Simulation summary

r2SCAN with HSE06 band edges gives Zr on the La site in La(CN2)Cl (P21/m) a number of unpaired spins in charge state +1 of 0.00, a number of unpaired spins in charge state 0 of 1, a number of unpaired spins in charge state -1 of 0.00 and a number of unpaired spins in charge state -3 of 0.00. r2SCAN with HSE06 band edges gives Co on Ga's site in ZnInGaO4 (R3m) a number of unpaired spins in charge state +2 of 4, a number of unpaired spins in charge state +1 of 3 and a number of unpaired spins in charge state -1 of 3. r2SCAN with HSE06 band edges predicts that a H vacancy in Y(BH4)3 (Fm-3c) has a number of unpaired spins in charge state +1 of 0.00, a number of unpaired spins in charge state 0 of 1 and a number of unpaired spins in charge state -1 of 0.00. r2SCAN with HSE06 band edges predicts that a Ti interstitial in orthorhombic CaTiO3 (Pnma) (remark: further charges may be stable; By its imaginary polar vibration the perfect crystal would distort at 0 K, and these numbers are for the undistorted form) has a number of unpaired spins in charge state +4 of 0.00 and a number of unpaired spins in charge state +3 of 1. r2SCAN with HSE06 band edges predicts that interstitial Rb in RbHSO4 (Pc) (remark: further charges may be stable) has a number of unpaired spins in charge state +1 of 0.00 and a number of unpaired spins in charge state 0 of 1. r2SCAN with HSE06 band edges gives a Sr interstitial in ordered Sr0.2Ca0.8O (C2/m) (remark: further charges may be stable) a number of unpaired spins in charge state +2 of 0.00, a number of unpaired spins in charge state +1 of 1 and a number of unpaired spins in charge state 0 of 0.00. r2SCAN with HSE06 band edges predicts that a Cr interstitial in monoclinic HfO2 (P21/c) has a number of unpaired spins in charge state +5 of 1, a number of unpaired spins in charge state +4 of 2, a number of unpaired spins in charge state +3 of 3, a number of unpaired spins in charge state +2 of 4, a number of unpaired spins in charge state +1 of 3 and a number of unpaired spins in charge state 0 of 2. r2SCAN with HSE06 band edges predicts that a H interstitial in AgSbF6 (Ia-3) has a number of unpaired spins in charge state +1 of 0.00, a number of unpaired spins in charge state 0 of 1 and a number of unpaired spins in charge state -1 of 0.00.